With r2SCAN+rVV10, we obtain for wurtzite AlN co-doped with Be (12.5% of cation sites) and Hf (12.5% of cation sites) (fully relaxed, one Al36Be6Hf6N48 SQS, uniform switching through the layered hexagonal (P6_3/mmc) structure) (remark: this method missed its lab check; real films switch at far lower fields) an intrinsic E_c from the steepest slope of the path (forward) of 19.8 MV/cm and an ideal coercive field from the steepest point of the switching energy profile, backward of 20.5 MV/cm.

Calculations on Au on Mg's site in MgO (space group Fm-3m) (charge 0, spin 1/2, about D4h symmetry) with r2SCAN on HSE06 geometries yield a summed spin population Σρ(Au) of 0.52 electrons, a summed spin population Σρ(Mg) of 0.01 electrons and a summed spin population Σρ(O) of 0.47 electrons.

Calculations on the etch step (*Si)(*SiH)2SiI + I2(g) → (*Si)(*SiH)SiI2 + *SiHI (I2 breaking the Si-Si chain bond) on slab of Si(110) whose top-layer atoms are each capped with one H (1.25 nm² surface cell) with transition-state theory on RPBE//r2SCAN+rVV10 (remark: r2SCAN+rVV10 missed its lab check on barriers; a lower path may exist) yield a log10 of the elementary-step rate per free surface site in s⁻¹ from the gas at p = 1 Torr and T = 25 °C of -49.3, a log10 of the elementary-step rate per free surface site in s⁻¹ from the gas at p = 1 Torr and T = 250 °C of -27.6 and a log10 of the elementary-step rate per free surface site in s⁻¹ from the gas at p = 1 Torr and T = 600 °C of -16.0.

Calculations on an ordered alloy with Pt on 1 of 16 Ru sites in Ru (space group P63/mmc) (Ru15Pt (P-6m2), uncharged cell, stretched in the [0001] direction with all other strains free to relax) with r2SCAN yield an E_strain at tensile strain ε = 12.5% of 271.7 meV/atom and an E_strain at tensile strain ε = 15% of 347.5 meV/atom.

Calculations on an In atom (bonded to 5 O; to 6 O without the defect; 2.18 Å from the defect) at an O vacancy with one H 3.5 Å away (charge -1; as H on metal; the missing O was bonded to 3 In and 1 Zn; the metals nearest to the vacant site are In at 1.9 Å, In at 2.2 Å, In at 2.2 Å, In at 2.4 Å and Zn at 2.9 Å) in amorphous In-Ga-Zn oxide (In:Ga:Zn = 4:2:3) with HSE06 on r2SCAN geometries (remark: such values missed their lab check, which had only other elements; a learned potential made the glass; it may ionize in a larger cell; metals trap two of the electrons, and in HSE06 such forms are almost never as stable as charge +1) yield a ¹¹⁵In quadrupole coupling C_Q (eQV_zz/h) of 204 MHz.

With r2SCAN+rVV10//rev-vdW-DF2, we obtain for the reaction Pt(CH3)2(cod)(g) + 10 HCOOH(g) → Pt(s) + 20 CO(g) + 19 H2(g) (cod: 1,5-cyclooctadiene) (remark: this method missed its lab check, putting depositions too far uphill) an electronic energy of reaction of 27.84 eV, a reaction free energy at 200 °C with each gas at 1 bar of 4.61 eV, a reaction free energy at 300 °C with each gas at 1 bar of 0.76 eV and a reaction free energy at 400 °C with each gas at 1 bar of -3.12 eV.

With rev-vdW-DF2, we obtain for HCO(ads) on CO-precovered Mo(321) with a CO areal density of 9.0 × 10^14 cm⁻² (surface cell area 1.11 nm²) (remark: the layer rearranges into a higher form than its reference, and a lower one may exist; the layer has a lower arrangement that the search missed; the search may have missed a lower arrangement of the layer) a minimum adsorbate–surface C–Mo distance of 2.11 Å, a minimum adsorbate–surface O–Mo distance of 2.06 Å, a d_C–H of the adsorbed species of 1.10 Å and a d_C–O of the adsorbed species of 1.40 Å.

Calculations on a Cl atom (in Cl3Ti; bonded to Ti, and to Al of the surface; one of 2 alike) of the adsorbed product of the step TiCl4 → TiCl3* + Cl* on clean Al(111) (adsorption density 0.91 nm⁻²) with PBEsol ΔSCF on r2SCAN+rVV10 geometries (remark: not checked against measurements; the product may have lower forms) yield a ΔBE(Cl 2p3/2) vs. Cl bonded to Ti in TiCl4(g) (adsorbate-free surface work function Φ added) of -2.92 eV.

Calculations on a vacant oxygen site near the boundary between the Al2O3 overlayer and arsenic-terminated In0.5Ga0.5As(001) (1.8 Å from the upper As-terminated (001) face of In0.5Ga0.5As, interface 1, into amorphous Al2O3, 4 Al bonded) with HSE06 (remark: one site in one model; one charge is only metastable; the carrier is trapped on other atoms nearby; this method missed its lab check) yield an ε_vert(+1→0) − E_VBM(In0.5Ga0.5As) of 0.24 eV, a Franck-Condon shift in the final state of the +1 → 0 charge transition of 0.55 eV and a configuration-coordinate difference ΔQ between the +1 and 0 charge states of 6.5 amu^½ Å.

Calculations on layered hexagonal phase of AlN containing zinc at 8.33% and zirconium at 8.33% of the cation sites, constrained to stay flat (on a wurtzite-phase (0001) template at +1% epitaxial strain, single quasirandom Al40Zn4Zr4N48 supercell) with r2SCAN+rVV10 yield a V/N_cation of 19.84 Å3, a c/a axial ratio of 1.403 and a half the trace of the in-plane stress tensor (tensile positive) of -21.5 GPa.

Calculations on gaseous CoCl2(thf)⁻ (triplet, in loosely held pieces, anion of: dichloro(tetrahydrofuran)cobalt) with ωB97X-D3(BJ) yield a Co partial atomic charge (Hirshfeld) of -0.05 e, a q_Hirshfeld per Cl atom of -0.42 e, an integrated spin density on the Co atom (Hirshfeld partitioning) of 1.93 and a Hirshfeld N_α − N_β for each Cl atom of 0.04.

With r2SCAN, we obtain for F in an interstitial position in hexagonal ZrB2 (space group P6/mmm) (most favorable position, F surrounded by 3 Zr and 8 B atoms) a Bader charge on F of -0.86 e and a Bader atomic volume of fluorine of 7.0 Å3.

With HSE06 ΔSCF on r2SCAN geometries, we obtain for an In atom (with a share of the trapped electrons; neighbours O at 2.13, 2.23, 2.24, 2.31 and 2.60 Å; nearest metal Ga at 2.76 Å; 2.87 Å from the defect) at an O vacancy holding one H (charge -1; as H on metal; the missing O was bonded to 2 In, 1 Ga and 1 Zn; nearest metals In at 2.1 Å, Zn at 2.1 Å, Ga at 2.3 Å, In at 2.9 Å and Ga at 3.4 Å) in a-In–Ga–Zn–O with cation ratio In:Ga:Zn = 2:3:1 (remark: not checked against measurements; a learned potential made the glass; it may ionize in a larger cell; metals trap two of the electrons, and in HSE06 such forms are almost never as stable as charge +1; without the cell's charged background, about 0.2 eV higher per unit of positive charge) a ΔBE(In 3d) relative to the In mean in the defect-free film of -0.52 eV.

Calculations on vacancy-assisted Rh migration in cubic TiC (space group Fm-3m) (replacing titanium, with a titanium-site vacancy as its partner) with PBEsol on r2SCAN geometries (remark: not checked against measurements; an upper bound; a lower path may be missing; activation energies built on it missed their lab check) yield a barrier to long-range 3D migration of 5.54 eV and a highest transition-state energy among the impurity hops, referenced to the ground-state impurity–vacancy complex of 4.70 eV.

With transition-state theory on PBEsol with r2SCAN+rVV10's prefactor, we obtain for a single In adatom on monolayer 1T-HfS2 (remark: the same calculation in r2SCAN+rVV10 missed its lab check on barriers) a single-path hopping rate in the most favourable direction at 25 °C of 7.2e+09 s⁻¹ and a single-path hopping rate in the most favourable direction at 100 °C of 2e+10 s⁻¹.

With HSE06 on r2SCAN geometries, we obtain for an In atom (bonded to 6 O; 2.89 Å from the defect) at interstitial H (charge -1; as a hydroxyl; nearest metals In at 2.6 Å, In at 2.6 Å, In at 2.8 Å, In at 2.9 Å and Zn at 2.9 Å) in a-In–Ga–Zn–O with cation ratio In:Ga:Zn = 10:1:1 (remark: such values missed their lab check, which had only other elements; a learned potential made the glass; metals trap two of the electrons, and in HSE06 such forms are almost never as stable as charge +1; includes a lasting rearrangement of the glass) a ¹¹⁵In quadrupole coupling C_Q (eQV_zz/h) of 323 MHz.

With RPBE + transition-state theory with a kT/h prefactor, we obtain for a silicon dangling bond back-bonded to three silicon atoms near the interface of HfSiO4 with Si(001) (0.6 Å into the Si from interface 1, the upper (001) face of Si against HfSiO4, total charge 0, reaction: Si-H + H′2 → Si-H′ + HH′) (remark: one path at one site in one model; the same calculation in HSE06 missed its lab check) a log₁₀ of the forward reaction rate (s⁻¹) including zero-point energy at 125 °C of -6.2, a log₁₀ of the forward reaction rate (s⁻¹) including zero-point energy at 400 °C of 1.8, a log10 k_r (s⁻¹, ZPE-corrected, T = 125 °C) of -6.2 and a log10 k_r (s⁻¹, ZPE-corrected, T = 400 °C) of 1.8.

Calculations on the reaction HI(g) → I(surface) + 1/2 H2(g) on gold (100) surface, bare before adsorption, with 8.9 × 10¹⁴ I atoms/cm² adsorbed (1.34 nm² surface cell) with rev-vdW-DF2//r2SCAN+rVV10 (remark: r2SCAN+rVV10 missed its lab check; a rebuilt layer, which a real surface needn't reach) yield an average reaction energy from zero to this coverage of -0.83 eV.

With ωB97X-D3(BJ), we obtain for gaseous Cr(C2H4)(CO)5⁺ (doublet, cation of: pentacarbonyl(ethylene)chromium) a shortest distance from the central chromium atom to a ligand carbon atom of 1.939 Å, a longest center-to-ligand Cr–C distance of 2.321 Å, a C-Cr-C bond angle (min.) of 88 degrees, a largest C–Cr–C bond angle of 180 degrees, a smallest C-Cr-C2H4 angle of 90 degrees and a largest C-Cr-C2H4 angle of 180 degrees.

Calculations on an adatom of Ti on free-standing monolayer MoS2 (2H) under 2% biaxial compression with rev-vdW-DF2 (remark: the same atoms are lower as another defect; not checked against measurements) yield a binding energy of the free neutral atom to the sheet (positive if bound) of 2.68 eV.

Calculations on an O atom (bonded to 2 Ga and 1 Zn; 2.82 Å from the defect) at an O vacancy holding one H (charge +1; as H on metal; the missing O was bonded to 3 Ga; nearest metals Ga at 1.8 Å, Ga at 1.9 Å, Ga at 2.9 Å, Ga at 3.5 Å and Zn at 3.5 Å) in a-GaZnO (Ga:Zn = 2:1) with HSE06 on r2SCAN geometries (remark: such values missed their lab check; a learned potential made the glass) yield a ¹⁷O QCC (C_Q) of 5.98 MHz.

With r2SCAN, we obtain for an In atom (bonded to 5 O; 2.76 Å from the defect) at interstitial H (charge -1; as a hydroxyl; nearest metals In at 2.5 Å, In at 2.5 Å, In at 2.6 Å, In at 2.8 Å and Ga at 3.0 Å) in a-InGaO (In:Ga = 1:1) (remark: such values missed their lab check, which had only other elements; a learned potential made the glass; metals trap two of the electrons, and in HSE06 such forms are almost never as stable as charge +1; includes a lasting rearrangement of the glass; the sign means little, as η is near 1) a ¹¹⁵In quadrupole coupling C_Q (eQV_zz/h) of -154 MHz and a quadrupolar asymmetry of 0.99.

Calculations on the CoSi2(001)/Pca2_1-Hf0.5Zr0.5O2(001)/CoSi2(001) junction in short circuit with Si termination of both electrodes (8 cation planes thick, ordered alloy, fluorite-type CoSi2 strained to fit the film, abrupt single-domain model, polarization counted from cubic fluorite, with 1 O added for each outermost cation at its top interface, polarized away from the top interface) with r2SCAN+rVV10 (remark: not checked against measurements; the electrode is strained by up to 5.1%) yield a Φ_n(top interface) − Φ_n(stoichiometric top interface) of -0.14 eV.

With rev-vdW-DF2, we obtain for the reaction Co(acac)3* → Co(CH3C(O)CHC(CH2)O)(acac)2* + H* on Co/Si-terminated CoSi(100) precovered with 20.5 Co per nm² (1.56 nm² cell, acac: acetylacetonate) (remark: this method missed its lab check on clean surfaces' barriers) a forward barrier E_a,fwd, referenced to the adsorbed reactant of 0.09 eV, an E_TS − E(gas-phase reactant) of -2.70 eV and an E_TS(covered) − E_TS(clean), both relative to the gas phase of -1.27 eV.